Compound & Space group & System & Functional & Remark & Shortest Ga-P bond (at the Ga core) [Å] & Longest Ga-P bond (at the Ga core) [Å] & Ga-Ga bond length (at the Ga core) [Å] \\
\hline
GaP & F-43m & 90° Shockley partial, Burgers vector 1/6⟨112⟩, line along ⟨110⟩, glide plane (111), core structure: glide set, with the single-period reconstruction, dipole array with cores 19 Å apart & DFT-r2SCAN & not checked against measurements; the cell has little or no gap, so it may not be converged & 2.31 & 2.48 & 2.50 \\